DFT results

r2SCAN meta-GGA run on hexagonal Na3Sb finished: calculated electronic band gap = 0.98 eV; vs experiment: band gap 1.1 eV (hexagonal, Na3As type, n-type)
r2SCAN meta-GGA run on Ba5Mg2Th2O11 (space group I4/mmm) finished: density = 6.78 g cm⁻³, decomposition energy ΔEd (compound minus competing phases) = 21 meV atom⁻¹, cohesion energy = 6.06 eV atom⁻¹
r2SCAN meta-GGA run on Ba4SnTeS4 (space group I4/mmm) finished: atomic volume = 33.3 Å3/atom
r2SCAN meta-GGA run on CdAu2O2 (space group C2/c) finished: formation energy = -0.41 eV atom⁻¹
r2SCAN meta-GGA run on NaTl2ScF6 (space group P4/mmm) finished: density = 6.25 g cm⁻³
r2SCAN+rVV10 run on K2TiN2 (space group Ibam), no spin finished: bulk elastic modulus = 55 GPa
G0W0 from r2SCAN, before the exciton run on KMgBr3 (space group R3m) finished: calculated QP gap Eg (G₀W₀, no e–h interaction) = 6.26 eV
DFT (PBE) run on PbGeS3 (space group P21/c) finished: formation energy = -0.44 eV atom⁻¹
PBE against the same mixture run on Mg3BeSe4 (space group I-42m), compare: mixture finished: PBE energy relative to the mixture of competing phases = 35 meV atom⁻¹
DFT (PBE) run on RbPN2 (space group R-3m) finished: atomic volume = 11.7 Å3/atom
r2SCAN+rVV10 run on Tl2Pt3SeS3 (space group Pm) finished: bulk elastic modulus = 81 GPa
r2SCAN meta-GGA run on NaCrTe2 (space group P-3m1) finished: calculated electronic band gap = 0.58 eV